Simulation summary

Crystal	Symmetry	Functional	Remark	Energy relative to the composition-weighted average of TiS and VS in their P63/mmc forms [meV per atom]
TiVS₂	P3̄1m, no. 162	TPSS	doubtful: it includes the strain energy of another functional's geometry	9.464